The (100) surface of GdTiO3 (Pnma) was studied in r2SCAN meta-GGA (remark: on (100), N next to Gd and Ti, H to O), where its E$_{FS}$(NH$_{3}$ dissociation, adjacent fragments, r²SCAN) equals -1.23 eV.
tetragonal Bi$_{2}$Ru$_{8}$Zr$_{5}$Sc (P4/mmm) was studied in RPBE, where its DFT-RPBE adsorption energy E$_{ads}$ of N equals -1.18 eV.
hexagonal Ti$_{3}$Mg$_{2}$O$_{8}$ (P6$_{3}$mc) was studied in r2SCAN meta-GGA, where its K$_{0}$ equals 153 GPa.
Within RPA, on RPBE's structures, a (110) slab of cubic ordered RhIn$_{0.5}$Ga$_{0.5}$ (Fm$\bar{3}$m) (sites: 1) is found to have an E$_{ads}$(H) from the RPA of -0.29 eV.
Within r2SCAN meta-GGA, orthorhombic ordered Rb$_{1.5}$K$_{0.5}$PdTeO$_{5}$ (Pmmn) is found to have a total magnetic moment per atom of 0.00 Bohr magnetons per atom.
Within r2SCAN meta-GGA, a neutral vacancy on the nickel sublattice in tetragonal Pt$_{9}$Ni$_{3}$Ti$_{3}$Sc (P4/mmm) (Ni-rich) is found to have an E$_{f}$ of 1.55 eV.
Within r2SCAN+rVV10, a (010) slab of monoclinic PbF$_{3}$ (P2$_{1}$/m) is found to have a semilocal IP of 8.78 eV and a semilocal electron affinity χ = E$_{vac}$ − E$_{C}$ of 6.29 eV.
Within r2SCAN meta-GGA, a (001) slab of tetragonal CuRhMg$_{2}$Sb$_{2}$ (P$\bar{4}$m2) is found to have a work function Φ of 3.98 eV.
monoclinic TbNdCs$_{2}$Te$_{4}$ (P2/c) was studied in r2SCAN meta-GGA, where its mean atomic volume equals 41.0 A^3/atom.
Within r2SCAN+rVV10, rhombohedral BiYTe$_{3}$ (R$\bar{3}$) is found to have a modulus of rigidity of 15 GPa and an E-modulus of 41 GPa.
triclinic ordered Hf$_{0.25}$Zr$_{0.75}$O$_{2}$ (P1) was studied in r2SCAN meta-GGA, where its modulus of rigidity equals 109 GPa and its E-modulus equals 280 GPa.
Within r2SCAN+rVV10, a (001) slab of tetragonal ScCsO$_{2}$ (P4/nmm) is found to have an IP of 3.08 eV.
A (101) slab of monoclinic Os$_{2}$Re$_{2}$ZrY (C2/m) was studied in r2SCAN meta-GGA, where its specific surface energy equals 2.53 J/m^2.
Within r2SCAN+rVV10, monoclinic ordered Mg$_{0.2}$Hg$_{0.8}$Se$_{0.2}$S$_{0.8}$ (P2$_{1}$) is found to have a K$_{0}$ of 59 GPa.
Within a search for surface states (r2SCAN), hexagonal AuYO$_{2}$ (P6$_{3}$/mmc) is found to have a calculated energy range of the band gap covered by surface states of 0.15 eV, a calculated extension of filled surface states into the gap from the valence band edge of 0.15 eV and a calculated extent of unoccupied surface states into the band gap of 0.00 eV.
Within r2SCAN meta-GGA, the (0001) surface of W2RuN (P-6m2) is found to have a work function Φ of 5.75 eV.
Within r2SCAN meta-GGA, a (010) slab of monoclinic W$_{2}$ScCuO$_{8}$ (C2/c) is found to have an IP of 4.97 eV.
Within r2SCAN meta-GGA, tetragonal ordered Na$_{0.25}$Li$_{0.75}$MgSbO$_{4}$ (I$\bar{4}$2d) is found to have a mass density of 4.54 g/cm3, a formation energy ΔE$_{cp}$ relative to the most competing phases of 19 meV atom⁻¹ and a cohesive energy of 4.60 eV/atom.
Within r2SCAN meta-GGA, tetragonal Ta$_{3}$B$_{2}$ (P4/mbm) is found to have a ΔE$_{f}$ of -0.74 eV/atom.
Na3HI2 (C2/c) was studied in r2SCAN+rVV10, where its STH binding energy equals 1.07 eV and its ε$_{STH}$ − ε$_{VBM}$ equals 4.18 eV.
rhombohedral W$_{4}$TiC$_{5}$ (R$\bar{3}$m) was studied in r2SCAN meta-GGA, where its mean atomic volume equals 10.4 A^3/atom.
orthorhombic FeZrSi$_{2}$ (Pbam) was studied in r2SCAN meta-GGA, where its highest magnetic moment on any atom equals 2.10 μ_B, its net magnetization equals 0.00 T, its modulus of the electron spin polarization P(E$_{F}$) equals 0.00 % and its energy change from FM to the most stable non-FM ordering equals -14 meV per magnetic atom.
orthorhombic CdLu$_{2}$Se$_{4}$ (Imma) was studied in r2SCAN meta-GGA, where its high-frequency dielectric constant ε$_{∞}$ (r2SCAN) equals 7.23.
orthorhombic TaBiO$_{4}$ (Pnna) was studied in r2SCAN meta-GGA, where its modulus of rigidity equals 49 GPa and its E-modulus equals 126 GPa.